{"formula": "polar orthorhombic (Pca21) HfO2 with Ba on 3.12% of the cation sites and compensating vacancies on 1.56% of the O sites", "case": "(001) film at -3% biaxial strain, one quasi-random Hf31BaO63 cell, uniform polarization reversal with oxygen crossing the cation planes, through Pbcm", "xc": "PBEsol", "remark": "the same calculation in r2SCAN+rVV10 missed its lab check; real films switch at far lower fields", "intrinsic coercive field for forward switching, from the steepest slope of the energy path [MV/cm]": 21.9, "intrinsic coercive field from the maximum slope of the switching path, backward [MV/cm]": 18.9}
{"formula": "gaseous GeCl3(NMe2)⁻", "case": "doublet, anion of: trichloro(dimethylamino)germane", "xc": "ωB97X-D3(BJ)", "length of the shortest bond between central Ge and ligand Cl [Å]": 2.226, "longest Ge(center)–Cl(ligand) distance [Å]": 2.399, "Ge–N separation [Å]": 1.861, "narrowest Cl–Ge–Cl angle [deg]": 100, "∠(Cl–Ge–Cl)_max [deg]": 148, "smallest Cl–Ge–N valence angle [deg]": 97}
{"formula": "gas-phase dissociative ionization e⁻ + ZrCl3(OMe) → ZrCl2(OMe) + Cl⁺ + 2 e⁻", "xc": "r2SCAN-D4//ωB97X-D3(BJ)", "remark": "not checked against measurements", "thermodynamic energy threshold E_thr at 0 K [eV]": 18.05}
{"formula": "Ru(0001) with 1 ML of H in fcc sites", "case": "O atom (in CH3O; bonded to C, and to 3 Ru of the surface) of reacted HCHO (turned into CH3O (with H from the slab, on Ru)), surface coverage 0.99 nm⁻²", "xc": "r2SCAN+rVV10", "remark": "other products may be lower", "internuclear distance of the oxygen-carbon bond [Å]": 1.42, "shortest O(adsorbate)–Ru(surface) bond length [Å]": 2.13, "longest O–Ru(surf) bond length [Å]": 2.14, "z coordinate relative to the highest non-hydrogen atom of the slab without adsorbate [Å]": 1.5}